At the PBEsol level, Ge3Si5 in Amm2 shows a distance from Ge to its farthest first-shell neighbor of 2.434 Å.
According to r²SCAN, WMo2GeSi5 in Cm (-3.6% uniaxial strain along [010]) has a distance from Ge to its farthest first-shell neighbor of 2.675 Å and a mean ε_trans of 0.551 %.
According to PBEsol, ordered Sn0.2Ge0.4Si0.4 in Cm, #8 (-3% (100) biaxial strain) has a distance from Ge to its farthest first-shell neighbor of 2.593 Å and an out-of-plane strain normal to (100) of 1.861 %.
According to r²SCAN, GeSi5 in Cm, #8 (-1.2% (001) biaxial strain) has a distance from Ge to its farthest first-shell neighbor of 2.433 Å and an out-of-plane strain normal to (001) of 0.623 %.
At the PBEsol level, ordered Hf0.5Ti0.5GeSi in F222, #22 (-3% [100] uniaxial strain) shows a distance from Ge to its farthest first-shell neighbor of 2.907 Å and a mean ε_trans of 0.590 %.
According to PBEsol, ordered TiSi0.5Ge0.5 in C2/m, #12 (+2% (001) biaxial strain) has a distance from Ge to its farthest first-shell neighbor of 2.920 Å and an out-of-plane strain normal to (001) of -1.583 %.
At the rev-vdW-DF2 level, orthorhombic GeS (-1.2% (100) biaxial strain) shows a distance from Ge to its farthest first-shell neighbor of 2.464 Å and an out-of-plane strain normal to (100) of 0.426 %.
At the PBE level, ordered Si0.5Ge0.5 in Pmma, #51 (+1.2% (100) biaxial strain) shows a distance from Ge to its farthest first-shell neighbor of 2.479 Å and an out-of-plane strain normal to (100) of -0.493 %.
At the PBEsol level, Ge2SiN4 in Cc (-2.4% biaxial strain in the (001) plane) shows a distance from Ge to its farthest first-shell neighbor of 1.861 Å and an out-of-plane strain normal to (001) of 1.472 %.
According to r²SCAN, Ge3SiO8 in Cmmm (+1% biaxial strain in the (001) plane) has a distance from Ge to its farthest first-shell neighbor of 1.939 Å and an out-of-plane strain normal to (001) of -0.554 %.
At the PBEsol level, PdNiGeSi in Pm, #6 (+1.6% [100] uniaxial strain) shows a distance from Ge to its farthest first-shell neighbor of 2.795 Å and a mean ε_trans of -0.780 %.
According to rev-vdW-DF2, Ge3Cl8 in P21/c, #14 (-1.6% [010] uniaxial strain) has a distance from Ge to its farthest first-shell neighbor of 2.479 Å and a mean ε_trans of 0.365 %.
According to PBE, GeSi2N4 in Pm, #6 (-0.75% (010) biaxial strain) has a distance from Ge to its farthest first-shell neighbor of 1.855 Å and an out-of-plane strain normal to (010) of 0.317 %.
According to PBEsol, TiNbGe2Si2 in F222, #22 (+2% [010] uniaxial strain) has a distance from Ge to its farthest first-shell neighbor of 2.899 Å and a mean ε_trans of -0.187 %.
At the r²SCAN level, ordered MgGe0.5Sn0.5O3 in Cc, #9 (+1.5% (100) biaxial strain) shows a distance from Ge to its farthest first-shell neighbor of 1.807 Å and an out-of-plane strain normal to (100) of -0.957 %.
At the PBE level, ordered PtGe0.125Si0.875 in Cm, #8 (+1% (010) biaxial strain) shows a distance from Ge to its farthest first-shell neighbor of 2.942 Å and an out-of-plane strain normal to (010) of -1.106 %.